crystal  space group  theory  remark  mixing energy relative to Au and Rh in the Fm-3m structure [meV/atom]
Rh3Au intermetallic  Pm-3m  LDA+SOC  doubtful: it includes the strain energy of another functional's geometry  182.0